[HSE06] Hf2N2S (space group No. 71), interstitial H: transition level (+1/-1) above Ev = 2.13 eV, transition level (+1/-1) below Ec = 1.07 eV
[r2SCAN+rVV10 with HSE06 band edges] TlLiS (space group No. 129), F-for-S substitution: donor level (+1/0) above Ev = 1.51 eV, donor level (+1/0) below Ec = 0.00 eV
[r2SCAN with HSE06 band edges] KCuZrSe3 (space group Cmcm), N on Se's site, site 8f at 0 0.38 0.55: acceptor level (0/-1) above Ev = 0.00 eV, acceptor level (0/-1) below Ec = 1.01 eV
[r2SCAN with HSE06 band edges] TiSr2O3F2 (space group No. 129), Al-for-Ti substitution (remark: further charges may be stable): acceptor level (0/-1) above Ev = 1.03 eV, acceptor level (0/-1) below Ec = 2.93 eV
[PBE0] wurtzite BeO (space group P63mc), B on Be's site next to Li on Be's site: donor level (+1/0) above Ev = 0.70 eV, transition level (0/-2) above Ev = 8.33 eV
[r2SCAN with HSE06 band edges] CuNa2H3 (space group No. 64), Cu self-interstitial: transition level (+1/-1) above Ev = 2.66 eV, transition level (+1/-1) below Ec = 0.98 eV
[r2SCAN with HSE06 band edges] wurtzite BeTe, Te vacancy defect (remark: further charges may be stable): double donor level (+2/+1) above Ev = 1.09 eV, double donor level (+2/+1) below Ec = 1.83 eV, donor level (+1/0) above Ev = 1.26 eV, donor level (+1/0) below Ec = 1.66 eV, transition level (0/-2) above Ev = 1.99 eV, transition level (0/-2) below Ec = 0.93 eV
[r2SCAN with HSE06 band edges] Bi2Ba2O5 (space group No. 14), Bi self-interstitial (remark: further charges may be stable): transition level (+3/+1) above Ev = 1.74 eV, transition level (+3/+1) below Ec = 1.20 eV, transition level (+1/-1) above Ev = 2.57 eV, transition level (+1/-1) below Ec = 0.37 eV
[HSE06] TaGaSrO5 (space group No. 15), Ga vacancy defect (remark: further charges may be stable): triple donor level (+3/+2) above Ev = 1.57 eV, triple donor level (+3/+2) below Ec = 3.65 eV, transition level (+2/0) above Ev = 1.81 eV, transition level (+2/0) below Ec = 3.41 eV, transition level (0/-3) above Ev = 1.87 eV, transition level (0/-3) below Ec = 3.36 eV
[r2SCAN with HSE06 band edges] enargite-type Cu3PS4, Cu vacancy defect, site 2a at 0 0.15 0: acceptor level (0/-1) above Ev = 0.11 eV, acceptor level (0/-1) below Ec = 2.13 eV
[r2SCAN with HSE06 band edges] NbLaO4 (space group No. 88), O vacancy defect: double donor level (+2/+1) above Ev = 3.46 eV, double donor level (+2/+1) below Ec = 2.32 eV, donor level (+1/0) above Ev = 3.98 eV, donor level (+1/0) below Ec = 1.79 eV, acceptor level (0/-1) above Ev = 5.02 eV, acceptor level (0/-1) below Ec = 0.76 eV
[r2SCAN with HSE06 band edges] ZrCaGeO5 (space group No. 2), N-for-O substitution, site 2i at 0.31 0.89 0.63 (remark: further charges may be stable): triple donor level (+3/+2) above Ev = 1.59 eV, triple donor level (+3/+2) below Ec = 4.08 eV, double donor level (+2/+1) above Ev = 1.94 eV, double donor level (+2/+1) below Ec = 3.73 eV, donor level (+1/0) above Ev = 1.94 eV, donor level (+1/0) below Ec = 3.73 eV